PBEsol gives Pt3AgCu4 (space group Pmm2) a cell length a of 2.703 Å, a lattice constant b of 7.485 Å, a c lattice constant of 5.346 Å, a theoretical density of 14.54 g/cm3 and a mean NN distance of 2.567 Å.

N12 gives Pt3SSe2Te3 (space group P3m1, No. 156) (remark: doubtful: it includes the strain energy of another functional's geometry) a formation energy from the elements of -0.29 eV/atom.

GFN1-xTB (tight binding) predicts that SnGeSi4N8 (space group I-4, No. 82) has a min. optical phonon freq. at Γ (imag. as negative) of 110.3 1/cm.

rVV10 predicts that C8H6Br4 (space group P-1, No. 2) has a formation energy from the elements of -0.15 eV/atom.

optB88-vdW gives K2CoTe2 (potassium cobalt telluride) (space group Ibam, No. 72) (ferromagnetic) a magnetic moment of 0.55 μ_B/atom.

PBEsol predicts that Zn2Sc3AlO8 (zinc scandium aluminum oxide) (space group R-3m, No. 166) (lattice fixed to that of Zn2Ga3AlO8) has a calculated lowest direct bandgap of 3.530 eV.

PBEsol gives CaCu5-type YCo5 (under uniaxial strain of +1% in the [11-20] direction) a calculated bandgap of 0.00 eV.

PBEsol+DMFT gives BeMnS2 (beryllium manganese sulfide) (space group I-42d, No. 122) (under 1.5 GPa pressure) a highest long-lived on-site d-electron moment in the paramagnetic (PM) phase of 4.755 Bohr magnetons and a largest unscreened (instantaneous) d-shell local moment of 4.780 Bohr magnetons.